Simulation summary

(101) face of alpha-cristobalite SiO2 carrying 4.9 hydroxyls per square nanometre as single silanols, C atom (bonded to 3 H and C; one of 6 alike) of intact adsorbed La(iPrCp)3, coverage 0.61 per nm² by PBEsol ΔSCF on r2SCAN+rVV10 geometries (remark: its lab check passed, but had no case like this) -> core-level C 1s binding energy (from the vacuum level of the adsorbate-free surface, calibrated to one measured line) 289.75 eV
aminated monoclinic HfO2(001) (bridging NH2: 3.8 nm⁻², bridging OH: 3.8 nm⁻²), C atom (in C2H3O2; bonded to 2 O and C) of reacted acetic acid (split into C2H3O2 (on Hf) and H (on N)), coverage 0.95 per nm² by HSE06 ΔSCF on r2SCAN+rVV10 geometries (remark: its lab check passed, but had no case like this; the surface is metastable, as it has a lower form; other products may be lower; less sure, as electrons probably drifted into a level that the hole pulls down) -> core-level C 1s binding energy (from the vacuum level of the adsorbate-free surface, calibrated to one measured line) 293.42 eV
bare Si(100), with buckled dimers (p(2×2)), C atom (bonded to O and Mo; C-O 1.14 Å, C-Mo 2.07 Å; one of 3 alike) of intact adsorbed Mo(CO)6, coverage 0.85 per nm² by r2SCAN ΔSCF on r2SCAN+rVV10 geometries (remark: its lab check passed, but had no case like this; at best metastable, as a reacted form is lower; less sure, as electrons probably drifted into a level that the hole pulls down) -> core-level C 1s binding energy (from the vacuum level of the adsorbate-free surface, calibrated to one measured line) 292.15 eV
uncovered (0001) face of ruthenium, C atom (in C2H6Pt; bonded to 3 H and Pt; one of 2 alike) of reacted Pt(MeCp)Me3 (split into C2H6Pt (on Ru), C6H7 (on Ru) and CH3 (on Ru)), coverage 0.99 per nm² by RPBE ΔSCF on r2SCAN+rVV10 geometries (remark: its lab check passed, but had no case like this; other products may be lower) -> core-level C 1s binding energy (from the Fermi level, calibrated to one measured line) 283.39 eV
Mo(110) slab with a p(2×1) array of O adatoms in threefold-coordinated hollows (½ monolayer), C atom (in C5H7O2; bonded to H and 2 C) of reacted acetylacetone (enol) (split into C5H7O2 (on Mo) and H (on Mo)), coverage 0.89 per nm² by RPBE ΔSCF on r2SCAN+rVV10 geometries (remark: its lab check passed, but had no case like this; other products may be lower) -> core-level C 1s binding energy (from the Fermi level, calibrated to one measured line) 284.17 eV
clean α-Al2O3(0001), C atom (in C2H5; bonded to 2 H and C, and to Al of the surface) of reacted GaEt3 (split into C4H10Ga (on Al and O) and C2H5 (on Al)), coverage 0.73 per nm² by HSE06 ΔSCF on r2SCAN+rVV10 geometries (remark: its lab check passed, but had no case like this; other products may be lower) -> core-level C 1s binding energy (from the vacuum level of the adsorbate-free surface, calibrated to one measured line) 288.10 eV